Computed values

r²SCAN gives Ti$_{3}$Cu$_{2}$AgS$_{8}$ (#166) an incompressibility of 89 GPa.
In experiments on Li (Im-3m), the bulk modulus is 12 GPa (bcc). r²SCAN predicts that Li (#229) has an incompressibility of 13 GPa.
PET-MAD-S 1.6 (machine-learned potential) gives Ag$_{6}$Cu (#166) an incompressibility of 93 GPa.
GGA-PBEsol gives Mo$_{8}$Ru (#139) an incompressibility of 283 GPa.